* GeO₈SiZr₂ (space group No. 82): LDA calculated band gap 3.81 eV
* PbS₂Zn (space group No. 166): PBE calculated band gap 0.21 eV
* As₂Pt₂Sr (space group No. 129): WC calculated band gap 0.00 eV; vs measured: band gap 0 eV (CaBe2Ge2 type, a metal, no gap)
* SnTe (space group Fm-3m), on the lattice of GeTe: HSE06 calculated band gap 0.00 eV; vs measured: unstrained SnTe (phase not stated): band gap 0.3 eV (4 K, approximate)
* wurtzite InN (space group No. 186): HSE06 calculated band gap 0.57 eV; vs measured: band gap 0.67 eV (direct)
* AsClCuGa (space group No. 24), under biaxial strain of -2.4% in the (100) plane, other dimensions fixed: HSE06 calculated band gap 1.34 eV
* AsGaInSb (space group No. 156): PBE+D3 calculated band gap 0.00 eV
* BiTl (space group No. 221): LDA calculated band gap 0.00 eV
* AlInN₃Sc (space group No. 44): PBE calculated band gap 1.95 eV
* CaC2-I (space group I4/mmm): PBE calculated band gap 1.36 eV
* Ti6BSi2 (space group P-62m), +1.6% biaxial strain in the (0001) plane, other dimensions held: r2SCAN calculated band gap 0.00 eV
* BaO₃Sn (space group No. 221), at the lattice parameters of BaFeO₃: HSE06 calculated band gap 4.63 eV; vs measured: unstrained BaO3Sn (perovskite, Pm-3m): band gap 3.1 eV
* HfZrCl8 (space group P2): PBE+D3(BJ) calculated band gap 3.61 eV
* MgCd2ZnO4 (space group P3m1), +1.2% biaxial strain in the (10-10) plane: PBEsol (remark: doubtful: the gap is so narrow that the bands may be crossed or inverted) calculated band gap 0.06 eV
* CdI₂, nanosheet: WC calculated band gap 2.63 eV
* IPSn₂ (space group No. 26), under biaxial strain of -2.25% in the (100) plane, other dimensions fixed: LDA calculated band gap 0.00 eV